Calculated properties

| formula | space group | case | method | result | experiment |
|---|---|---|---|---|---|
| CuScTi₉N₉ | P-1 | - | r²SCAN | density 5.46 g/cm³; cohesive energy 6.31 eV/atom; states at Fermi level 0.38 per eV per atom | - |
| Sc2Ni8Al2H | C2 | no spin | r²SCAN | density 6.43 g/cm³; cohesive energy 4.66 eV/atom; states at Fermi level 0.526 per eV per atom | - |
| CeNiC₂ | Amm2 | - | r²SCAN | density 7.02 g/cm³; energy above competing phases -46 meV/atom; cohesive energy 6.30 eV/atom; states at Fermi level 0.45 per eV per atom | - |
| AgCuHgGeTe₄ | I-4 | - | r2SCAN+rVV10 | density 6.64 g/cm³; energy above competing phases 8 meV/atom; cohesive energy 2.87 eV/atom; states at Fermi level 0.03 per eV per atom | - |
| AgIn₅Te₈ | P-42m | - | r2SCAN+rVV10 | density 5.76 g/cm³; energy above competing phases -4 meV/atom; cohesive energy 2.98 eV/atom | - |
| Bi₂₄PdAs₇S₄₈ | P1 | - | r2SCAN+rVV10 | density 5.84 g/cm³; energy above competing phases 59 meV/atom; cohesive energy 3.27 eV/atom | - |
| InSbSe | Pm | - | r2SCAN+rVV10 | density 5.23 g/cm³; energy above competing phases 29 meV/atom; cohesive energy 3.12 eV/atom | - |
| Mo3Ir | Pm-3n | - | revTPSS | density 13.17 g/cm³; states at Fermi level 1.21 per eV per atom | - |
| Ca₃Ga₃Si₂ | Cmcm | - | r²SCAN | density 3.68 g/cm³; energy above competing phases 106 meV/atom; cohesive energy 3.49 eV/atom; states at Fermi level 0.38 per eV per atom | - |
| MnCoAl2 | P4/mmm | - | r²SCAN | density 5.63 g/cm³; energy above competing phases 20 meV/atom; cohesive energy 4.19 eV/atom; states at Fermi level 0.33 per eV per atom | - |
| Ni₂AlO₄ | Fd-3m | - | r²SCAN | density 5.23 g/cm³; energy above competing phases 57 meV/atom; cohesive energy 5.33 eV/atom; states at Fermi level 0.52 per eV per atom | - |
| DyRh₃B | Pm-3m | - | GGA-PBEsol | density 11.25 g/cm³; energy above competing phases -47 meV/atom; states at Fermi level 0.74 per eV per atom | - |
| Mg2Zn3SeS4 | I-4m2 | - | r²SCAN | density 3.51 g/cm³; energy above competing phases 41 meV/atom; cohesive energy 3.41 eV/atom | - |
| Ta₆C₃N | R3 | - | r²SCAN | density 14.91 g/cm³; energy above competing phases 74 meV/atom; cohesive energy 8.30 eV/atom; states at Fermi level 0.45 per eV per atom | - |
| SrInP | P4/nmm | - | rev-vdW-DF2 | density 4.52 g/cm³; energy above competing phases 27 meV/atom; states at Fermi level 0.26 per eV per atom | - |
| KTh2V3O12 | C2/c | - | r2SCAN+U | density 5.35 g/cm³; energy above competing phases -30 meV/atom | - |
| Li₃NdP₂ | P-3m1 | - | HSE | density 3.71 g/cm³; energy above competing phases -15 meV/atom | - |
| Ba2ZnP2 | Ibam | - | r²SCAN | density 4.65 g/cm³; energy above competing phases -53 meV/atom; cohesive energy 3.57 eV/atom | - |
| NaCoPO₄ | Pnma | - | r2SCAN+rVV10 | density 3.97 g/cm³; energy above competing phases -22 meV/atom; cohesive energy 5.16 eV/atom | - |
| LaPd₃O₄ | Pm-3n | - | r²SCAN | density 8.38 g/cm³; energy above competing phases 31 meV/atom; cohesive energy 4.99 eV/atom; states at Fermi level 0.39 per eV per atom | - |
| Bi₂Sn₂Se₅ | P-3m1 | - | vdW-DF-cx | density 7.02 g/cm³; energy above competing phases 3 meV/atom | Bi2Sn2Se5 (orthorhombic): density 6.7046 g/cm³ (calculated from X-ray cell) |
| CuSnPSe | R3m | - | r2SCAN+rVV10 | density 5.34 g/cm³; energy above competing phases 86 meV/atom; cohesive energy 3.69 eV/atom; states at Fermi level 0.05 per eV per atom | - |
| Fe₄Ni | Fmmm | - | r²SCAN | density 8.13 g/cm³; energy above competing phases 36 meV/atom; cohesive energy 4.68 eV/atom; states at Fermi level 0.77 per eV per atom | - |
| ordered CdSe₀.₅S₀.₅ | P-4m2 | - | GGA-PBEsol | density 5.29 g/cm³; energy above competing phases 6 meV/atom | - |
| AgZnInTe₃ | Cm | - | r²SCAN | density 5.77 g/cm³; energy above competing phases 15 meV/atom; cohesive energy 2.68 eV/atom | - |
| Re₃Fe | I4/mmm | - | r²SCAN | density 18.27 g/cm³; energy above competing phases 112 meV/atom; cohesive energy 6.71 eV/atom; states at Fermi level 0.55 per eV per atom | - |
| SrAu₃Si₂ | Cmcm | - | r2SCAN+rVV10 | density 10.57 g/cm³; energy above competing phases 16 meV/atom; cohesive energy 4.31 eV/atom; states at Fermi level 0.25 per eV per atom | - |
| ZrAuZn₂ | Cmcm | - | r²SCAN | density 10.28 g/cm³; energy above competing phases 3 meV/atom; cohesive energy 3.42 eV/atom; states at Fermi level 0.42 per eV per atom | - |
| ZrSbH | P4/nmm | - | r²SCAN | density 7.45 g/cm³; energy above competing phases 114 meV/atom; cohesive energy 4.16 eV/atom; states at Fermi level 0.26 per eV per atom | - |
| Cu₂HgSnTeSe₃ | Cm | - | r2SCAN+rVV10 | density 6.58 g/cm³; energy above competing phases 30 meV/atom; cohesive energy 3.16 eV/atom; states at Fermi level 0.02 per eV per atom | - |
| FeCo2B | Pnma | - | r²SCAN | density 8.05 g/cm³; energy above competing phases 74 meV/atom; cohesive energy 5.26 eV/atom; states at Fermi level 0.59 per eV per atom | - |
| K2CuNbSe4 | Fddd | - | r²SCAN | density 3.87 g/cm³; energy above competing phases -4 meV/atom; cohesive energy 3.88 eV/atom | - |